DFT results

[r2SCAN] La3Fe2B2N3 [I4/mmm]: formation energy per atom = -1.01 eV/atom
[r2SCAN] La12Pd5In [Immm]: formation energy per atom = -0.55 eV/atom
[r2SCAN+rVV10] Zr3Se4 [P63/m]: intraband plasma frequency = 1.85 eV, r.m.s. Fermi speed = 3.86 ×10⁵ m/s, ρ_0 × λ = 57.5 ×10⁻¹⁶ Ω m², lowest Drude plasma frequency = 1.63 eV, ħω_p (max) = 1.95 eV, ρλ along the most favorable axis = 52.1 ×10⁻¹⁶ Ω m²
[HSE06] Ba4SrBr10 [I4/m]: calculated smallest direct band-gap energy E_g,dir = 5.74 eV, calculated band gap with SOC = 5.66 eV
[GW (G0W0 from r2SCAN)] stillwellite-type SrBPO5: calculated smallest direct band-gap energy E_g,dir = 8.96 eV, quasi-particle pole strength at the valence band top = 0.82, spectral weight of the quasiparticle peak at the CBM = 0.87, calculated band gap with SOC = 8.96 eV, calculated E_g^dir (with SOC) = 8.96 eV
[r2SCAN] Ni3MnSe6 [R3]: log-log slope of magnetic moment versus volume = 1.82, inverse volume compressibility = 81.7 GPa
[r2SCAN] La2Rh4SnGe3 [P-4m2]: mean La Bader volume = 21.0 Å^3, mean Rh Bader volume = 20.4 Å^3, mean Sn Bader volume = 18.9 Å^3, mean Ge Bader volume = 16.9 Å^3
[r2SCAN] Ta2Co3Ni3 [Pmmm]: volume = 11.8 Å³ per atom